Simulation summary

Compound & Symmetry & Case & Theory & Remark & Result \\
\hline
Cu$_{3}$SbSe$_{4}$ & P$\bar{4}$3m & - & TASK & - & density of electronic states g(E) within roughly 0.4 eV on either side of the Fermi level 0.373 states/eV per atom \\
Fe3As & P63/mmc & (0001) surface, 6.3 Å film & DFT (LDA) & - & net spin moment 2.0 μ_B/atom \\
Mn3Co4Si & I4/mmm & Ge substituting for Si, 1 in 4 & DFT (r2SCAN) & - & cell parameter a 3.989 angstrom; c 11.32 angstrom; average bond length at the dopant site (8 nearest neighbors) 2.461 angstrom; relative variation of the volume per atom 0.693 % \\
Mo$_{2}$CrRuN$_{4}$ & P$\bar{3}$m1 & (10$\bar{1}$0)-oriented surface, 9.7 Å film & DFT-PBEsol & doubtful & net spin moment 0.0 μ_B/atom \\